Calculated properties

* FePd3Co3Al (space group P-4m2): optB86b-vdW magnetization M 1.00 μB/atom
* Cd2SiMoO7 (space group Cm): DFT (PBEsol) (remark: doubtful) me* 3.68 m_e
* W3GeV5 (space group Fmm2): SevenNet-0 (machine-learned potential) polycrystalline shear modulus in the Voigt-Reuss-Hill approximation 34.31 GPa, VRH Young's modulus 97.74 GPa
* MoSe2 (molybdenum(IV) selenide), freestanding sheet, +0.5% in-plane biaxial strain: revPBE strain energy per atom 0.606 meV per atom, average in-plane stress σ2D (+ tensile, − compressive) 0.580 N/m